compound; symmetry; case; functional; remark; result
MoGeSi; I4mm; +2.4% biaxial strain in the (110) plane; DFT (PBE); -; "density of states within about 0.2 eV of the Fermi level 0.165 states/eV per atom; mean Fermi velocity 4.106 10⁵ m/s"
NbSe₂Br₂; C2/m; +1.2% biaxial strain in the (001) plane; PBE+D3(BJ); -; calculated smallest direct gap 0.716 eV
Pt₆GeSi₂; P6̄2m; -3% uniaxial strain along [11-20]; DFT (PBEsol); -; "density of states within about 0.2 eV of the Fermi level 0.215 states/eV per atom; energy relative to the unstrained cell 2.600 meV/atom; uniaxial stress, positive in tension -2.075 GPa"
Cs2SnBrI5; I4mm; -1.2% biaxial strain in the (001) plane; DFT (PBEsol); -; volume 41.4 Å³/atom
MgCd₃Zn₄O₈; P3m1; +0.75% biaxial strain in the (0001) plane; CHGNet 0.3.0 (machine-learned potential); -; volume 14.2 Å³/atom
Pt3NiSi4; Cmc21; -3% biaxial strain in the (001) plane, other dimensions held; DFT (PBEsol); doubtful; energy relative to the unstrained cell 38.97 meV/atom
Al2PAs; R3m; -; GFN1-xTB (tight binding); -; lowest optical phonon at the zone centre (negative if imaginary) 66.72 cm⁻¹
Co₂CuAl₃; C2/m; -1.2% biaxial strain in the (001) plane; DFT (PBE); -; "longest distance from Al to its first shell of neighbours 2.730 Å; strain normal to the (001) plane 0.854 %"
CaCuP; P6₃/mmc; +3% uniaxial strain along [0001], other dimensions held; DFT (r2SCAN); without LO-TO splitting; top optical phonon 293 cm-1
SnSi₂GeO₈; C2; +3.6% uniaxial strain along [010]; DFT (r2SCAN); -; "energy relative to the unstrained cell 1.908 meV/atom; uniaxial stress, positive in tension 1.160 GPa"
Ge₃S₄Se₂; P3̄m1; -; rVV10; -; "density 4.326 g/cm³; mean distance to the nearest neighbour 2.505 Å; lattice constant a 3.549 Å; lattice constant c 17.73 Å; mean distance from the Ge site to its 6 nearest neighbours 2.518 Å"
ZnSbBiS; P4/nmm; at 3 GPa; DFT (PBEsol); -; density of states within about 0.2 eV of the Fermi level 0.186 states/eV per atom
Pb; I4₁/amd; -; DFT (PBE); -; "density of states within about 0.2 eV of the Fermi level 0.634 states/eV per atom; mean Fermi velocity 11.63 10⁵ m/s"
Hf2ZrSnS8; P2/m; -; DFT (PBE); doubtful: it includes the strain energy of another functional's geometry; energy of formation -1.22 eV/atom
AgV6O15F; Amm2; -; PBE+U; -; energy of formation -2.08 eV/atom
InAlO₃; Cm; -; DFT (PBEsol); -; calculated smallest direct gap 1.912 eV